[r²SCAN] KNaB2O4 [R32]: highest zone-centre vibrational wavenumber excluding the longitudinal-optical (LO) shift = 1585 cm⁻¹
[r²SCAN] BaZnO₂ [Cmcm]: E_f = -2.07 eV/atom
[r²SCAN+rVV10] ZrTa₂ [I4/mmm]: volumetric mass density = 12.83 g/cc, energy relative to the most stable decomposition products = 119 meV per atom, cohesive energy E_c = 7.44 eV/atom, density of states at the Fermi energy = 1.12 per eV per atom
[r²SCAN] anti-Th3P4-type La₄Bi₃: E_f = -1.12 eV/atom
[r²SCAN] Lu₅Ir₂ [C2/c]: volumetric mass density = 12.38 g/cc, energy relative to the most stable decomposition products = -13 meV per atom, cohesive energy E_c = 5.88 eV/atom, density of states at the Fermi energy = 0.74 per eV per atom
[an independent-particle absorption spectrum (r²SCAN+rVV10, shifted to HSE06's gap)] K₃NaHfTe₄ [Pnma]: birefringence Δn at 589 nm = 0.037, refractive index at 589 nm = 2.37, calculated offset of the absorption edge above E_g = 0.02 eV
[GGA-PBEsol] BaSr₂Cu₆Al₃ [P3̄m1]: total magnetic moment per atom = 0.00 Bohr magnetons per atom
[r²SCAN] Ta₄Ni₃H [Amm2]: E_f = -0.17 eV/atom
[r²SCAN+rVV10] Na₄Au₃ [I4̄3d]: V/N = 23.1 Å³ per atom
[GGA-PBEsol] SrNiH₃ [Pm3̄m]: electrical resistivity at 300 K = 5.2 uOhm cm
[r²SCAN] Na₃TaO₄ [C2/m] (remark: without LO-TO splitting): maximum zone-center phonon frequency (no LO-TO splitting) = 779 cm⁻¹
[r²SCAN+rVV10, averaged at 300 K] double perovskite Cs2AgInBr6 [Fm-3m]: mean hole effective mass m_h* = 0.64 m0
[HSE06 with spin-orbit coupling] Hg₇Te₆I₂ [Imm2]: HSE06+SOC band gap = 0.93 eV, HSE06 spin splitting at the valence band maximum = 4 meV, HSE06 valence-band-edge Rashba constant = 0.15 eV Å, HSE06 VB-edge uniaxial spin fraction = 92 %, overall weight of one spin axis in the VB-edge spin texture with the HSE06 hybrid functional = 54 %, CBM spin splitting (HSE06) = 2 meV
[r²SCAN] AgBiSbAs₅P₈ [P2₁/m]: E_f = -0.01 eV/atom
[r²SCAN+rVV10] CsLiHgS2 [P3m1]: E_f = -1.00 eV/atom
[r²SCAN, for the best-conducting or the mean polarisation] PdIn₂ [Fm3̄m]: lowest plasmon energy for the electric field along the most conductive direction or averaged over directions = 11.90 eV